La$_2$MgN$_2$ (I4/mmm, no. 139), Mn$_\text{Mg}$ center, 1 in 5 | HSE | N(E) within ~0.4 eV of E$_F$ 0.256 states/eV per atom | spin polarisation near the Fermi level 3.00 % | total spin magnetic moment of the cell 3.866 Bohr magnetons | largest atomic spin magnetic moment 3.717 Bohr magnetons
Zn$_2$Sr (P6$_3$/mmc, no. 194), Al$_\text{Zn}$ center (6-fold site), 1 in 24 | HSE12 | N(E) within ~0.4 eV of E$_F$ 0.375 states/eV per atom
Cu$_2$SrO$_3$ (Cmmm, no. 65), F$_\text{O}$ center (3-fold site), 5.56% F | r²SCAN | N(E) within ~0.4 eV of E$_F$ 0.307 states/eV per atom
WTa$_3$S$_7$Se (Cm, no. 8), Cl$_\text{S}$ center (site 2 of 7), 1 in 21 | HSE06+D3(BJ) | N(E) within ~0.4 eV of E$_F$ 0.390 states/eV per atom
CuMgPI (Pmm2, no. 25), neutral P$_\text{Cu}$ center, 32-atom cell | DFT-LDA | N(E) within ~0.4 eV of E$_F$ 0.396 states/eV per atom
WNbTa$_2$S$_8$ (Pmm2, no. 25) | optB88-vdW | N(E) within ~0.4 eV of E$_F$ 0.551 states/eV per atom
TaW3S3Se5 (P1), Bi substituting for W (next to 1 S and 5 Se), 1 in 6 | rVV10 | N(E) within ~0.4 eV of E$_F$ 0.482 states/eV per atom
ordered ScTe$_{0.5}$S$_{0.5}$ (P6$_3$/mmc, no. 194) | MS-PBEl | N(E) within ~0.4 eV of E$_F$ 0.377 states/eV per atom
In$_7$Y (Fm$\bar{3}$m, no. 225), Mg$_\text{In}$ center (next to 12 In), 1 in 28 | AM05 | N(E) within ~0.4 eV of E$_F$ 0.474 states/eV per atom
Y$_6$SiTe$_3$S$_2$ (C2/m, no. 12) | HSE | N(E) within ~0.4 eV of E$_F$ 0.319 states/eV per atom
Zn$_5$Ag$_2$Ir (C2/m, no. 12) | vdW-DF3-opt1 | N(E) within ~0.4 eV of E$_F$ 0.291 states/eV per atom
V$_5$TiSb$_2$ (P$\bar{4}$m2, no. 115), neutral H$_\text{i}$ center, 32-atom cell | HSE | N(E) within ~0.4 eV of E$_F$ 0.538 states/eV per atom